Within r2SCAN+rVV10, Fr2LiYbI6 (Fm-3m) is found to have a mean atomic volume of 41.6 Å³/atom.

Within r²SCAN, KMnTeO$_6$ (No. 149) is found to have a mean atomic volume of 14.8 Å³/atom.

Hf$_6$WZn$_5$ (No. 65) was studied in r²SCAN, where its mean atomic volume equals 17.9 Å³/atom.

Within r²SCAN, Li$_2$MgGeSe$_4$ (No. 31) is found to have a mean atomic volume of 24.3 Å³/atom.

Within r2SCAN+rVV10, Cs2PdSeS (Imm2) is found to have a mean atomic volume of 30.1 Å³/atom.

Within r²SCAN, Ca4Pd5As5 (Cmcm) is found to have a mean atomic volume of 20.4 Å³/atom.

Sr4As2Se (Fd-3m) was studied in r2SCAN+rVV10, where its mean atomic volume equals 38.5 Å³/atom.

Within r²SCAN, TlCrO$_4$ (No. 62) is found to have a mean atomic volume of 15.4 Å³/atom.